First-principles data

crystal, space group, system, theory, remark, result
PtInSn, F-43m, -, r²SCAN, doubtful, density of states within about 0.4 eV of the Fermi level 0.342 states/eV per atom; energy of mixing from PtSn2 and PtIn2 in the Fm-3m structure -33.86 meV/atom
BaPtSn, P-6m2, -, LAK, -, density of states within about 0.4 eV of the Fermi level 0.806 states/eV per atom
ZrTiSe5S, Pm, -, rVV10, -, density of states within about 0.4 eV of the Fermi level 0.151 states/eV per atom; shear modulus (Hill average) 20.25 GPa; Young's modulus (Hill average) 51.36 GPa; highest zone-centre vibration of the computed cell 401.4 cm⁻¹; energy of mixing from ZrTiS6 and ZrTiSe6 in the Pm structure 10.99 meV/atom; Poisson's ratio (Hill average) 0.268
Sc2TiCo3, P2/m, -, GGA-PBEsol, -, density of states within about 0.4 eV of the Fermi level 0.667 states/eV per atom; spin polarisation near the Fermi level 13.53 %; largest spin moment on one atom 0.539 μB
TiPd2, Fmmm, -, r2SCAN+SOC, -, density of states within about 0.4 eV of the Fermi level 0.590 states/eV per atom
WCo3Al2, P4/mmm, -, WC, -, density of states within about 0.4 eV of the Fermi level 0.541 states/eV per atom
Zr5MoN6, P-6m2, -, WC, -, density of states within about 0.4 eV of the Fermi level 0.424 states/eV per atom
Ag4In, I4/m, -, r²SCAN, -, density of states within about 0.4 eV of the Fermi level 0.269 states/eV per atom
NaAg3Li2Sb2, P3m1, -, GGA-PBEsol, -, density of states within about 0.4 eV of the Fermi level 0.125 states/eV per atom; highest zone-centre vibration of the computed cell 354.1 cm⁻¹
Lu4Si3GeS4, I-42m, -, r²SCAN, -, density of states within about 0.4 eV of the Fermi level 0.241 states/eV per atom; highest zone-centre vibration of the computed cell 331.5 cm⁻¹; energy of mixing from LuGeS and LuSiS in the P4/nmm structure 2.739 meV/atom
TaNb5Ru2, I4/mmm, -, LDA, -, density of states within about 0.4 eV of the Fermi level 0.720 states/eV per atom
Ag3Mg2BiO6, C2/m, cell parameters taken from Na3Mg2BiO6, r2SCAN-L, -, density of states within about 0.4 eV of the Fermi level 0.215 states/eV per atom